Simulation summary

compound & symmetry & case & method & remark & result \\
\hline
Zr4PdPt3In8 & I4/mmm & - & r2SCAN meta-GGA & - & DOS within ~0.4 eV of EF 0.419 states/eV per atom; energy of mixing ΔE_mix (reference states: ZrPdIn2 and ZrPtIn2, both in space group P4/mmm) -3.092 meV atom⁻¹ \\
Tl2Sn2S3 & C2/c & neutral Sn-on-Tl antisite, 28-atom cell, from the pure elements & AM05 & doubtful: it includes the strain energy of another functional's geometry & formation enthalpy 0.60 eV \\
Sc2Ti2N3 & P-1 & O substituting for N (next to 4 Sc and 2 Ti), 1 in 15 & HSE12 & - & DOS within ~0.4 eV of EF 0.256 states/eV per atom \\
LiVF4 & Cmmm & (010) surface plane, 10.0 Å thick film & DFT (PBEsol) & - & net magnetic moment μ 0.33 μB per atom \\